- HfSiO4 in I41/amd, +1% uniaxial strain along [001]: HSE06 (remark: doubtful: two programs disagree under PBEsol) min. Hf–1NN distance 2.103 angstrom
- hafnium triselenide (HfSe3) in P2_1/m: r²SCAN+D3(BJ) min. Hf–1NN distance 2.701 angstrom, longest center-to-vertex distance in the Hf coordination polyhedron 2.869 angstrom
- hafnium sesquioxide (Hf2O3) in C2/m: r2SCAN min. Hf–1NN distance 2.101 angstrom, longest center-to-vertex distance in the Hf coordination polyhedron 2.229 angstrom
- ScHfAu4 intermetallic in C2/m: r2SCAN min. Hf–1NN distance 2.875 angstrom, longest center-to-vertex distance in the Hf coordination polyhedron 2.923 angstrom